Computed values

With r2SCAN+rVV10, we obtain for LaMg8Sb6 (R-3, #148) a volume of 27 Å3/atom.